Simulation summary

With WC, we obtain for a neutral N vacancy (V_{N}) (site 1 of 2) in beta-Si₃N₄ [P6₃/m] (28-atom cell) (remark: doubtful) a total magnetic moment per cell of 0.482 μB and a maximum local spin moment of 0.127 μB. With DFT (LDA), we obtain for Au-site Zn (Zn_{Au}) in P-AuBr (under -1.6% of biaxial strain in the (001) plane, 1 in 16) (remark: doubtful: the moment doesn't fit the electron count, so bands are partly filled on this k-mesh) a total magnetic moment per cell of 0.848 μB and a maximum local spin moment of 0.173 μB.